First-principles data

According to DFT (r2SCAN), inverse Heusler Fe2CoAl has a total magnetic moment per atom of 1.54 Bohr magnetons per atom.
According to DFT (r2SCAN), Sr2SiP4 (I-42d) has a total magnetic moment per atom of 0.00 Bohr magnetons per atom.
According to r2SCAN+rVV10, ArCs2PdBr6 (Fm-3m) has a total magnetic moment per atom of 0.00 Bohr magnetons per atom.
At the DFT (r2SCAN) level, RbCu4PoS2 (R-3m) shows a total magnetic moment per atom of 0.00 Bohr magnetons per atom.
At the r2SCAN+rVV10 level, cubic lithium cesium molybdate shows a total magnetic moment per atom of 0.00 Bohr magnetons per atom.
At the DFT (r2SCAN) level, Nb2SnB (P63/mmc) shows a total magnetic moment per atom of 0.00 Bohr magnetons per atom.
According to DFT (r2SCAN), Ga5GeP3S (C222_1) has a total magnetic moment per atom of 0.00 Bohr magnetons per atom.
At the DFT (PBE) level, YbNiZn (P-62m) shows a total magnetic moment per atom of 0.00 Bohr magnetons per atom.
According to DFT (r2SCAN), Mg2AuAl3 (R-3m) has a total magnetic moment per atom of 0.00 Bohr magnetons per atom.
At the DFT (r2SCAN) level, Ti14OsSb (Pm-3m) shows a total magnetic moment per atom of 0.13 Bohr magnetons per atom.
At the DFT (r2SCAN) level, LiMnP2 (P6_3/mmc) shows a total magnetic moment per atom of 0.00 Bohr magnetons per atom.
At the DFT (r2SCAN) level, Nb3AuB4 (Pmmm) shows a total magnetic moment per atom of 0.00 Bohr magnetons per atom.
According to r2SCAN+rVV10, WNSCl (C2) has a total magnetic moment per atom of 0.00 Bohr magnetons per atom.
According to DFT (r2SCAN), Bi12ThO20 (I23) has a total magnetic moment per atom of 0.00 Bohr magnetons per atom.
At the DFT (r2SCAN) level, LiAl2TaN4 (I-4) shows a total magnetic moment per atom of 0.00 Bohr magnetons per atom.
According to r2SCAN+rVV10, RhSbS (P2_13) has a total magnetic moment per atom of 0.00 Bohr magnetons per atom.
At the DFT (r2SCAN) level, Li2TiMoSi4 (P4/mmm) shows a total magnetic moment per atom of 0.00 Bohr magnetons per atom.
According to DFT (r2SCAN), KPtAuO4 (Pnma) has a total magnetic moment per atom of 0.00 Bohr magnetons per atom.
At the DFT (r2SCAN) level, C15 MgCu2 shows a total magnetic moment per atom of 0.00 Bohr magnetons per atom.
At the r2SCAN+rVV10 level, Nb2MoAsTe3 (P21/m) shows a total magnetic moment per atom of 0.00 Bohr magnetons per atom.
According to DFT (r2SCAN), BaCuTeF (P2_1/m) has a total magnetic moment per atom of 0.00 Bohr magnetons per atom.
According to DFT (r2SCAN), MoMnGe (F-43m) has a total magnetic moment per atom of 0.33 Bohr magnetons per atom.
According to DFT (r2SCAN), KHg2In2 (I4/mmm) has a total magnetic moment per atom of 0.00 Bohr magnetons per atom.
According to optB86b-vdW, NbO2Cl (niobium dioxychloride) (P2_1/m) has a total magnetic moment per atom of 0.00 Bohr magnetons per atom.
At the DFT (r2SCAN) level, LiLaTi2O6 (Cmmm) shows a total magnetic moment per atom of 0.00 Bohr magnetons per atom.
At the DFT (r2SCAN) level, ErScO3 (R-3) (remark: 4f moments left out) shows a total magnetic moment per atom of 0.00 Bohr magnetons per atom.
According to r2SCAN+rVV10, K2HfS2F2 (C2/c) has a total magnetic moment per atom of 0.00 Bohr magnetons per atom.
At the DFT (r2SCAN) level, Rh6CdAs4 (P-6m2) shows a total magnetic moment per atom of 0.00 Bohr magnetons per atom.
At the r2SCAN+rVV10 level, GaTeCl (Cmc2_1) shows a total magnetic moment per atom of 0.00 Bohr magnetons per atom.
At the DFT (r2SCAN) level, MgNb2O6 (magnesium metaniobate) (R3) shows a total magnetic moment per atom of 0.00 Bohr magnetons per atom.
According to r2SCAN+rVV10, Rb2HgZnP2 (Imm2) has a total magnetic moment per atom of 0.00 Bohr magnetons per atom.
According to hybrid DFT (HSE06), wurtzite zinc(II) selenide (P6_3mc) has a total magnetic moment per atom of 0.00 Bohr magnetons per atom.